Simulation summary

MnCoSn2O6 (space group R3), -1.5% biaxial strain in the (0001) plane | DFT-PBE (remark: not the ground state) | volume 11.8 Å³/atom